Simulation summary

HLE17 run on Mg2ZnO3, film, in (001) orientation,, approx. thickness: 13 Å, orientation: {100} (parent cubic basis), substitution: Cd for outermost Zn finished: conduction band minimum below the vacuum level = 2.77 eV
HSE06 run on Cd3Zn2SeTe4 [Imm2, orthorhombic], (010) facet, 8.8 Å thin film finished: conduction band minimum below the vacuum level = 3.66 eV